According to HSE06 hybrid DFT, Hf3 Mo1 Ru2 (space group P4/mmm) has a wavenumber of the lowest-lying optical phonon at the Brillouin zone centre (negative if imaginary) of 74.67 cm⁻¹.
According to HSE06 hybrid DFT, ordered Li2Te0.5Se0.5S2 (space group C2/m) has a wavenumber of the lowest-lying optical phonon at the Brillouin zone centre (negative if imaginary) of -175.9 cm⁻¹.
According to SG4, Fr1 Sc1 Te2 (space group P6_3/mmc) has a wavenumber of the lowest-lying optical phonon at the Brillouin zone centre (negative if imaginary) of 31.86 cm⁻¹.
At the PET-OMat-S (machine-learned potential) level, CaNiLiGa (space group R3m) shows a wavenumber of the lowest-lying optical phonon at the Brillouin zone centre (negative if imaginary) of 122.7 cm⁻¹.
At the DFT (PBEsol) level, Ge2 Y1 (space group I4/mmm) shows a wavenumber of the lowest-lying optical phonon at the Brillouin zone centre (negative if imaginary) of 103.3 cm⁻¹.
According to SevenNet-0 (machine-learned potential), Co2 Fe1 (space group C2/c) (uniaxial strain ∥ [010]: +2.4%) has a wavenumber of the lowest-lying optical phonon at the Brillouin zone centre (negative if imaginary) of 106.7 cm⁻¹.
At the DFT (PBEsol) level, Al1 Ni1 Sc2 (space group P4/mmm) shows a wavenumber of the lowest-lying optical phonon at the Brillouin zone centre (negative if imaginary) of 118.0 cm⁻¹.
According to rVV10, SnO (tin monoxide) (space group Pmn2_1) has a wavenumber of the lowest-lying optical phonon at the Brillouin zone centre (negative if imaginary) of 93.46 cm⁻¹.
At the DFT (PBEsol) level, Al3 As4 Ga2 In1 Sb2 (space group Cm) (uniaxial strain ∥ [100]: +1.5%) shows a wavenumber of the lowest-lying optical phonon at the Brillouin zone centre (negative if imaginary) of 40.69 cm⁻¹.
At the r2SCAN meta-GGA level, ordered In0.2Ga0.8Sb0.6As0.4 (space group R3m) shows a wavenumber of the lowest-lying optical phonon at the Brillouin zone centre (negative if imaginary) of 30.77 cm⁻¹.
According to r2SCAN meta-GGA, Cd1 Mg1 Te6 Zn4 (space group P3m1) has a wavenumber of the lowest-lying optical phonon at the Brillouin zone centre (negative if imaginary) of 21.88 cm⁻¹.
According to rVV10, bismuthinite (bismuth sulfide) (space group Pnma) ((100) biaxial strain, ε = +1.5%) has a wavenumber of the lowest-lying optical phonon at the Brillouin zone centre (negative if imaginary) of 14.44 cm⁻¹.
According to DFT (PBEsol), BaAuCuGe2 (space group I-4m2) has a wavenumber of the lowest-lying optical phonon at the Brillouin zone centre (negative if imaginary) of 16.02 cm⁻¹.
At the r2SCAN meta-GGA level, Hf1 In1 Ti1 Zn1 (space group P4mm) ((001) biaxial strain, ε = +2.4%) shows a wavenumber of the lowest-lying optical phonon at the Brillouin zone centre (negative if imaginary) of 99.30 cm⁻¹.
According to r2SCAN meta-GGA, Al2 As2 In1 N1 (space group P3m1) ((0001) biaxial strain, ε = -1.5%) has a wavenumber of the lowest-lying optical phonon at the Brillouin zone centre (negative if imaginary) of 57.84 cm⁻¹.
According to MACE-MPA-0+D3(BJ) (machine-learned potential), Ge1 Lu1 N1 O2 (space group Imma) (keeping the LaGeNO2 lattice) has a wavenumber of the lowest-lying optical phonon at the Brillouin zone centre (negative if imaginary) of -153.8 cm⁻¹.